{"compound": "carbon dangling bond back-bonded to three silicon atoms near the interface of SiO2 with the (11-20) face of 4H-SiC", "system": "4H-SiC side, 0.9 Å from interface no. 1", "method": "HSE", "remark": "one site in one model; one charge is only metastable; this method failed its lab check", "vertical level above valence band of 4H-SiC (charge +1 to 0) [eV]": 0.31, "relaxation energy after the vertical transition (charge +1 to 0) [eV]": 0.45, "mass-weighted displacement ΔQ between the charge states (+1/0) [amu^½ Å]": 1.1}